Calculated properties

- Ruddlesden-Popper Sr<sub>5</sub>Ti<sub>4</sub>O<sub>13</sub> with 2 Sr replaced by Ba per 2 formula units, lowest arrangement found, stress-free, space group Cm, the ideal Ruddlesden-Popper cell's axes a ≤ b, single domain at 0 K and fixed strain: r²SCAN+rVV10 with PBEsol's Born charges and ε∞ (remark: this method missed its lab check; a very soft mode makes the permittivity uncertain along one axis; functionals disagree on whether it's polar; the cell is polar, so this may be a frozen ferroelectric's response) lowest principal static permittivity 53.5, middle principal static permittivity 311, highest principal static permittivity 520